DFT results

crystal & symmetry & theory & modulus of rigidity (Hill average) [GPa] & Young's modulus E in the Hill approximation [GPa] & elastic stiffness constant C$_{11}$ [GPa] & elastic stiffness constant C$_{12}$ [GPa] & elastic stiffness constant C$_{13}$ [GPa] & elastic stiffness constant C$_{33}$ [GPa] \\
\hline
ordered Hg$_{0.2}$Zn$_{0.8}$Te$_{0.8}$S$_{0.2}$ & I$\bar{4}$ & PET-OMAD-S (machine-learned potential) & 21.24 & 55.86 & 73.31 & 35.60 & 41.78 & 68.37 \\